With r²SCAN+rVV10 with HSE06 band edges, we obtain for a vanadium substitutional on Dy in Cs<sub>3</sub>Tb<sub>2</sub>DyS<sub>6</sub> (C2/m, monoclinic) an unpaired electron count excluding 4f shells at charge +2 of 0.00, an unpaired electron count excluding 4f shells at charge +1 of 1, an unpaired electron count excluding 4f shells at charge 0 of 2 and an unpaired electron count excluding 4f shells at charge -1 of 3.